Ba₂DyNbO₆(110) surface (No. 225), 2 O termination above Ba₂DyNbO₂, from the bulk band edges / DFT (r2SCAN) (remark: 4f levels left out) / CBM depth below vacuum: 2.4 eV
NiMnO₂F₂(100) surface (No. 13), a half layer of F termination above a half layer of Ni, a half layer of F and O, from the bulk band edges / hybrid DFT (HSE06) / CBM depth below vacuum: 5.8 eV
MgVN₂(111) surface (No. 13), MgVN₂ termination above MgVN₂, from the bulk band edges / DFT (r2SCAN) / CBM depth below vacuum: 3.1 eV
Bi2MgO6 (P42/mnm), (201) surface, ending in O over Bi, O, O and Mg, from the bulk band edges / hybrid DFT (HSE06) / CBM depth below vacuum: 6.4 eV
Li2Sn(OH)6 (P21/c), (001) surface, ending in H over O, from the bulk band edges / hybrid DFT (HSE06) / CBM depth below vacuum: 1.5 eV
CuGaTeSe(111̄) surface (No. 9), Cu termination above Se, from the bulk band edges / r²SCAN+rVV10 / CBM depth below vacuum: 4.2 eV
BaLa₂NiO₅(100) surface (No. 71), BaLa₂NiO₅ termination above BaLa₂NiO₅, from the bulk band edges / r²SCAN+U / CBM depth below vacuum: 1.2 eV
KLiYF₅(010) surface (No. 14), Li termination above F, F, K, F, F and F, from the bulk band edges / DFT (r2SCAN) / CBM depth below vacuum: -0.3 eV